Sr2MgTeO6 [R-3, #148]
functional: r²SCAN, averaged at 300 K, over all directions
mean hole mass: 2.04 mₑ

GeSi2O6 [P2_12_12_1, #19]
functional: r²SCAN, averaged at 300 K, over all directions
mean hole mass: 7.33 mₑ

HgCdAsBr [Pmc21]
functional: r²SCAN+rVV10, averaged at 300 K
mean hole mass: 0.47 mₑ

PtS2 [Fd-3m, #227]
functional: r²SCAN+rVV10, without spin-orbit coupling, averaged at 300 K, over all directions
mean hole mass: 2.03 mₑ